1. monoclinic HfO$_{2}$, aluminum–tungsten defect pair (Al$_\text{Hf}$–W$_\text{Hf}$), charge -2, spin 3/2, about C1 symmetry, nucleus: Hf with 7 O at 1.99 to 2.29 Å, 3.83 Å from the atom with the most spin: HSE06 (remark: hardly checked against measurements for such a metal; the isotropic part lacks core polarization) A$_{iso}$(¹⁷⁷Hf) 5.61 MHz, axial part (A∥ − A$_{iso}$)/2 of the ¹⁷⁷Hf hyperfine tensor -0.34 MHz
2. α-Al$_{2}$O$_{3}$ [R$\bar{3}$c], hafnium–hafnium defect pair (Hf$_\text{Al}$–Hf$_\text{Al}$), charge -1, spin 1/2, about Ci symmetry, nucleus: Hf with 6 O at 2.07 to 2.21 Å, part of the defect and with the most spin, mean of 2 alike: DD-PBE0 on HSE06 geometries (remark: hardly checked against measurements for such a metal; the orbital term is left out, and may be large; the isotropic part lacks core polarization) A$_{iso}$(¹⁷⁷Hf) 14.5 MHz, axial part (A∥ − A$_{iso}$)/2 of the ¹⁷⁷Hf hyperfine tensor -8.71 MHz